With PET-MAD-S 1.6 (machine-learned potential), we obtain for Cd4SSe2Te (space group P3m1, no. 156) (P3m1 atomic arrangement with 20% mixed pairs) a volume of 29.4 Å³/atom.
With PET-OMAD-S+D3(BJ) (machine-learned potential), we obtain for Pb2ScNbO6 (space group Amm2) (+1.5% uniaxial strain along [100]) a volume of 13.4 Å³/atom.
With DFT (PBE), we obtain for ZrHf2N4 (space group Pm) a volume of 16.2 Å³/atom.
Calculations on BaCaTiO4 (space group I4mm) with DFT (r2SCAN) yield a computed band gap of 2.22 eV.
Calculations on NbTa2Ge6 (space group C222, no. 21) (under biaxial strain of +2% in the (010) plane) with PET-OMat-S (machine-learned potential) yield an energy relative to the unstrained cell of 12.76 meV/atom and a mean in-plane stress, positive in tension of 6.102 GPa.
With DFT (PBEsol), we obtain for SnSi5Ge6 (space group C2) (+1% biaxial strain in the (010) plane) (remark: without LO-TO splitting) a highest zone-center phonon frequency of 396 cm-1.
Calculations on Zn2Sn3O8 (space group P63mc) (-3% biaxial strain in the (0001) plane) with DFT (PBEsol) yield a mean electron effective mass of 0.23 m_e.
Calculations on magnesium metavanadate (space group C2/m, no. 12) ([100] axis strained uniaxially by +1.6%) with DFT (PBEsol) yield a hole mass (harmonic mean over directions) of 3.195 m_e, an energy relative to the unstrained cell of 0.201 meV/atom and a uniaxial stress, positive in tension of 0.511 GPa.
With DFT (LDA), we obtain for ordered PbSn0.5Ge0.5 (space group P-4m2, no. 115) ([110] axis strained uniaxially by -2%) a volume of 32.0 Å³/atom.
Calculations on ordered In0.4Ga0.6N (space group C2, no. 5) ([010] axis strained uniaxially by -3%) with rSCAN yield a mean electron effective mass of 0.11 m_e.
Calculations on Ta3Ni2Al4 (space group C222) with SevenNet-l3i5 (machine-learned potential) (remark: without LO-TO splitting) yield a highest zone-center phonon frequency of 327 cm-1.
With PET-OMat-S (machine-learned potential), we obtain for Ni3Pd3GeSi2 (space group Pm, no. 6) ([100] axis strained uniaxially by +1.5%) a volume of 13.2 Å³/atom.
With MACE-MPA-0 (machine-learned potential), we obtain for CrMo2NbN4 (space group P-6m2, no. 187) a formation energy of -0.55 eV/atom.
Calculations on Ba2BiTaO6 (space group R-3) (-2% biaxial strain in the (0001) plane) with DFT (PBEsol) yield a hole mass (harmonic mean over directions) of 0.403 m_e.
With DFT (PBE), we obtain for a two-dimensional (2D) nanosheet of AlCuI4 (biaxial strain ε∥ = -0.5%) (remark: without LO-TO splitting) a highest zone-center phonon frequency of 292 cm-1.
With rVV10, we obtain for Ge4SSe2Te (space group Pm, no. 6) (+2.25% (001) biaxial strain, out-of-plane dimension fixed) a lowest optical phonon at the zone centre (negative if imaginary) of 21.04 cm⁻¹.
Calculations on a two-dimensional (2D) nanosheet of SnSSe (biaxial strain ε∥ = -1%) with DFT (PBEsol) (remark: without LO-TO splitting) yield a highest zone-center phonon frequency of 332 cm-1.
Calculations on AlIn2N3 (space group Imm2, no. 44) ([001] axis strained uniaxially by -3.6%) with SevenNet-l3i5+D3(BJ) (machine-learned potential) yield a lowest optical phonon at the zone centre (negative if imaginary) of 111.8 cm⁻¹.
With DFT (PBEsol), we obtain for Ag3Cu3Al2 (space group R-3m) (-3.6% biaxial strain in the (0001) plane, other dimensions held) a mean distance to the nearest neighbour of 2.509 Å, a shortest distance from Cu to its first shell of neighbours of 2.469 Å and a longest distance from Cu to its first shell of neighbours of 3.134 Å.
With DFT (LDA), we obtain for SnTiS4 (space group Imma, no. 74) ([001] axis strained uniaxially by +0.5%) a computed band gap of 0.00 eV.
Calculations on AlScYN3 (space group Imm2, no. 44) with DFT (PBE) (remark: doubtful) yield a mean electron effective mass of 0.28 m_e.
Calculations on KH2PO3S (space group Cm) (+2% biaxial strain in the (100) plane) with DFT (PBEsol) yield a mean electron effective mass of 0.45 m_e.
Calculations on BiSbSeTe2 (space group P2_1/m, no. 11) with MACE-MPA-0+D3(BJ) (machine-learned potential) yield a volume of 31.1 Å³/atom.
Calculations on ordered Sn0.5Ge0.5Te (space group C2/m, no. 12) (under biaxial strain of +0.75% in the (100) plane) with DFT (r2SCAN) yield an energy relative to the unstrained cell of 0.660 meV/atom and a mean in-plane stress, positive in tension of 0.464 GPa.